First-principles data

ScBi3Sb4Se4Te8, 2D sheet / HSE06 (remark: doubtful: it includes the strain energy of another functional's geometry) / energy of mixing from BiSbSeTe2 and ScSbSeTe2 as such sheets: -11.04 meV/atom